Calculated properties

formula & space group & theory & remark & highest optical phonon frequency at Γ [1/cm] \\
\hline
ThHf2O6 & Pbcn, no. 60 & HSE06 & without LO-TO splitting & 772 \\